amorphous mixed oxide of indium, gallium and zinc in the atomic proportions 2:1:2, O atom (bonded to 1 In, 1 Ga and 2 Zn; to 1 Ga and 2 Zn without the defect; 2.81 Å from the defect) at interstitial H (charge -1; as H on metal; nearest metals Zn at 1.6 Å, Ga at 2.9 Å, In at 3.0 Å, Zn at 3.0 Å and In at 3.5 Å)
functional: DFT (r2SCAN)
remark: such values missed their lab check; a learned potential made the glass; usually not the lowest form at this charge
quadrupole coupling C_Q of ¹⁷O: -2.49 MHz
field-gradient asymmetry η: 0.47

a free-standing (111) film of 6 cation layers cut from monoclinic (P21/c) Hf0.5Zr0.5O2, Hf and Zr in alternate planes, bare, doped with 2 N for O and 1 O vacancy per 49 Å² cell, dopants in the middle layers
functional: one-shot HSE06 on r2SCAN+rVV10 orbitals and geometries
remark: not checked against measurements
solution energy (taking up NH3 and giving off H2O): 2.991 eV per N

Al(CH3)2ClI* + ZrI3* → Zr(CH3)I3* + Al(CH3)ClI* over Al-terminated ZrAl3(110) in the D0_23 structure
functional: rev-vdW-DF2
remark: the barrier may be too low, as DFT didn't follow the whole path
Al-C distance in the transition state (breaking bond): 3.27 Å
C-Zr distance in the transition state (forming bond): 2.62 Å
magnitude of the transition state's imaginary frequency (rigid slab): 30 cm-1
net Bader charge on the adsorbate in the transition state: -1.22 e
zero-point correction to the forward barrier: -0.01 eV

gaseous BMe2(OiPr), name: isopropoxydimethylborane
functional: binary-encounter-Bethe (BEB) theory on G0W0 levels//ωB97X-D3(BJ)
remark: not checked against measurements
total electron-impact ionization cross section at 12 eV: 0.217 Å²
total electron-impact ionization cross section at 15 eV: 1.70 Å²
total electron-impact ionization cross section at 20 eV: 5.92 Å²
total electron-impact ionization cross section at 30 eV: 12.2 Å²
total electron-impact ionization cross section at 50 eV: 17.4 Å²
total electron-impact ionization cross section at 70 eV: 18.6 Å²

isolated Zr atom on substrate-free 1T-SnS2 single layer with a cross-layer S vacancy pair on nearest-neighbour top and bottom sites
functional: rev-vdW-DF2 on r2SCAN+rVV10 geometries
remark: the same calculation in r2SCAN+rVV10 missed its lab check; a lower state that displaces an atom of the sheet isn't counted
binding energy (at its deepest site, against the free atom, positive if bound): 7.75 eV
energy relative to an adatom on the pristine sheet (at its deepest site): -0.81 eV

bixbyite In2O3 in Ia-3, zirconium incorporated on the indium sublattice next to an interstitial fluorine atom (Zr_In–F_i), charge 0, on the In site with 6 O at 2.13 to 2.23 Å, atom: O with 1 Zr at 2.07 Å, 3 In at 2.08 to 2.61 Å and 1 F at 2.39 Å, 2.1 Å from the defect
functional: r2SCAN ΔSCF
remark: such values missed their lab check
core-level O 1s binding-energy shift (relative to the perfect crystal): -0.40 eV
initial-state part of the O 1s shift (relative to the perfect crystal): -0.54 eV
final-state (screening) part of the O 1s shift (relative to the perfect crystal): 0.14 eV

NiF2 (bulk) in P42/mnm, etch reaction NiF2(s) + HI(g) → NiFI(g) + HF(g)
functional: RPBE//r2SCAN+rVV10
remark: only r2SCAN+rVV10 has a lab check's verdict
overall reaction energy per atom removed: 0.74 eV

Mg and Sn co-doped wurtzite AlN (8.33% and 8.33% of cation sites, respectively), stress-free, one quasi-random Al40Mg4Sn4N48 cell, uniform polarization reversal through the layered hexagonal structure
functional: HSE06 on r2SCAN+rVV10 geometries
calculated band gap (at the transition state): 3.38 eV